DFT results

[r2SCAN meta-GGA] Y6Zn2In in Immm, orthorhombic: plasma energy = 1.56 eV, v_F,rms = 1.81 ×10⁵ m/s, ρ_0λ product = 39.5 ×10⁻¹⁶ Ω m², minimum plasma energy ħω_p = 1.22 eV, plasma frequency along the direction where it is highest = 1.71 eV, best-axis ρλ = 32.0 ×10⁻¹⁶ Ω m²
[r2SCAN meta-GGA] Sr6RhPt in P-31c, trigonal: plasma energy = 1.96 eV, v_F,rms = 3.15 ×10⁵ m/s, ρ_0λ product = 42.7 ×10⁻¹⁶ Ω m², minimum plasma energy ħω_p = 1.86 eV, plasma frequency along the direction where it is highest = 2.15 eV, best-axis ρλ = 34.8 ×10⁻¹⁶ Ω m²
[r2SCAN meta-GGA] CrRhPt in C2/m, monoclinic: plasma energy = 4.41 eV, v_F,rms = 4.10 ×10⁵ m/s, ρ_0λ product = 11.5 ×10⁻¹⁶ Ω m², minimum plasma energy ħω_p = 3.05 eV, plasma frequency along the direction where it is highest = 5.05 eV, best-axis ρλ = 9.66 ×10⁻¹⁶ Ω m²
[r2SCAN meta-GGA] SrCu4Zn4 in I4/m: plasma energy = 5.36 eV, v_F,rms = 7.12 ×10⁵ m/s, ρ_0λ product = 13.4 ×10⁻¹⁶ Ω m², minimum plasma energy ħω_p = 4.97 eV, plasma frequency along the direction where it is highest = 6.08 eV, best-axis ρλ = 11.1 ×10⁻¹⁶ Ω m²
[r2SCAN meta-GGA] Y3CuZn in Cmcm, orthorhombic: plasma energy = 2.36 eV, v_F,rms = 2.74 ×10⁵ m/s, ρ_0λ product = 26.5 ×10⁻¹⁶ Ω m², minimum plasma energy ħω_p = 1.46 eV, plasma frequency along the direction where it is highest = 2.83 eV, best-axis ρλ = 18.5 ×10⁻¹⁶ Ω m²
[r2SCAN meta-GGA] ScWB4 in P6/mmm, hexagonal: plasma energy = 6.04 eV, v_F,rms = 6.95 ×10⁵ m/s, ρ_0λ product = 9.95 ×10⁻¹⁶ Ω m², minimum plasma energy ħω_p = 5.36 eV, plasma frequency along the direction where it is highest = 6.35 eV, best-axis ρλ = 9.17 ×10⁻¹⁶ Ω m²
[r2SCAN meta-GGA] La4SnGeN in Cmcm, orthorhombic: plasma energy = 2.08 eV, v_F,rms = 3.21 ×10⁵ m/s, ρ_0λ product = 38.7 ×10⁻¹⁶ Ω m², minimum plasma energy ħω_p = 1.51 eV, plasma frequency along the direction where it is highest = 2.42 eV, best-axis ρλ = 28.4 ×10⁻¹⁶ Ω m²
[r2SCAN meta-GGA] Ta2WBe2 in P4/mbm, tetragonal: plasma energy = 4.60 eV, v_F,rms = 5.24 ×10⁵ m/s, ρ_0λ product = 12.4 ×10⁻¹⁶ Ω m², minimum plasma energy ħω_p = 3.97 eV, plasma frequency along the direction where it is highest = 5.64 eV, best-axis ρλ = 8.46 ×10⁻¹⁶ Ω m²
[r2SCAN meta-GGA] Nb3Mn8Zn in Cm, monoclinic: plasma energy = 1.72 eV, v_F,rms = 1.54 ×10⁵ m/s, ρ_0λ product = 27.6 ×10⁻¹⁶ Ω m², minimum plasma energy ħω_p = 1.53 eV, plasma frequency along the direction where it is highest = 1.84 eV, best-axis ρλ = 24.0 ×10⁻¹⁶ Ω m²
[r2SCAN meta-GGA] Sr2Ir2Ge in C2/c, monoclinic: plasma energy = 1.77 eV, v_F,rms = 3.70 ×10⁵ m/s, ρ_0λ product = 63.7 ×10⁻¹⁶ Ω m², minimum plasma energy ħω_p = 1.11 eV, plasma frequency along the direction where it is highest = 2.55 eV, best-axis ρλ = 33.6 ×10⁻¹⁶ Ω m²
[r2SCAN meta-GGA] Ca6Au5P in Cmmm, orthorhombic: plasma energy = 3.67 eV, v_F,rms = 5.32 ×10⁵ m/s, ρ_0λ product = 21.1 ×10⁻¹⁶ Ω m², minimum plasma energy ħω_p = 2.68 eV, plasma frequency along the direction where it is highest = 4.40 eV, best-axis ρλ = 15.9 ×10⁻¹⁶ Ω m²
[r2SCAN meta-GGA] TbPd2Si2 in I4/mmm, tetragonal: plasma energy = 5.63 eV, v_F,rms = 7.09 ×10⁵ m/s, ρ_0λ product = 11.2 ×10⁻¹⁶ Ω m², minimum plasma energy ħω_p = 4.80 eV, plasma frequency along the direction where it is highest = 7.00 eV, best-axis ρλ = 7.66 ×10⁻¹⁶ Ω m²